Calculated properties

Ru/o-HfO2/Ru stack in short circuit ((111)-oriented Pca2_1 film, (0001)-oriented metal), 6 cation planes thick, hcp Ru strained to fit the film, abrupt single-domain model, polarization counted from cubic fluorite, with 1/2 O removed and 1/2 N added for each outermost cation at its top interface, polarized away from the top interface, at the interface that the polarization points away from
functional: r2SCAN+rVV10
remark: not checked against measurements
areal density of contacts from the film's N to the electrode's Ru: 13.4 per nm²
shortest length of contacts from the film's N to the electrode's Ru: 2.03 Å
mean length of contacts from the film's N to the electrode's Ru: 2.08 Å
areal density of contacts from the film's O to the electrode's Ru: 4.5 per nm²
shortest length of contacts from the film's O to the electrode's Ru: 2.19 Å
mean length of contacts from the film's O to the electrode's Ru: 2.26 Å